Calculated properties

compound & symmetry & functional & mean density of states in a window of roughly ±0.4 eV centred on EF [states/eV per atom] \\
\hline
trigonal HgGeTe & P3m1, No. 156 & r²SCAN+SOC & 0.162 \\